Computed values

Cu on the Al site at the metastable symmetric Σ5 [001] tilt boundary with (310) boundary plane in θ-CuAl2 (Al site at 2.8 Å from the GB plane, 1 antisite/0.91 nm²) was studied in r2SCAN meta-GGA (remark: not checked against measurements), where its impurity segregation energy with respect to a substitutional lattice site in bulk CuAl2 (negative if bound) equals -0.33 eV.